DFT results

PET-OMat-S (machine-learned potential) predicts that the P(Se) defect (next to 3 Zr) in ZrPtSe2Te2 [P3m1] (site fraction 1/8) (remark: doubtful: it includes the strain energy of another functional's geometry) has a substitution energy of 1.24 eV.